OH-terminated α-cristobalite SiO2(101) with 4.9 single Si-OH groups per nm², band of the O-H stretch of weakly hydrogen-bonded OH bonded to Si (the higher in wavenumber of 2 such; 3 modes per cell) at the reacting site before the step O-H* + MoOCl4 → O-MoOCl3* + HCl, 1.6 nm² cell by r2SCAN+rVV10 (remark: not checked against measurements) => infrared intensity (per cell, field normal to the surface) 11 km/mol
β-Si3N4(0001) with NH2 and NH coverages of 6.0 and 6.0 nm⁻², band of the bend of NH bonded to two Si (the lower in wavenumber of 2 such; one mode per cell) at the reacting site after the step N-H* + SiHCl3 → N-SiHCl2* + HCl, 1.5 nm² cell by rev-vdW-DF2 (remark: not checked against measurements; the product may have lower forms) => infrared intensity (per cell, field normal to the surface) 1.5 km/mol
dimerized Si(100) slab (2×1 reconstruction, one terminal H per dimer atom), band of the bend of SiH bonded to three Si (2 modes per cell) at the reacting site before the step Si-H* + SiMe3(NMe2) → Si-SiMe3* + HNMe2, 1.2 nm² cell by DFT (PBEsol) (remark: not checked against measurements) => infrared intensity (per cell, field normal to the surface) 0.1 km/mol
hydroxylated α-Al2O3(0001), with 15.3 bridging OH per nm², band of the rock of CH3 bonded to Al (mixed with the bend of OH bonded to two Al; antisymmetric Al-C stretch of CH3 bonded to Al; the 3rd highest in wavenumber of 3 such; 7 modes per cell) at the reacting site after the step O-SiMe3* + Al2Me6 → O-Al2Me5* + SiMe4 (earlier: SiMe3(NMe2) binds at O-H and loses NMe2 as HNMe2), 1.4 nm² cell by DFT (PBEsol) (remark: not checked against measurements; the product may have lower forms; less sure, as it couples to atoms that were held) => infrared intensity (per cell, field normal to the surface) 7.2 km/mol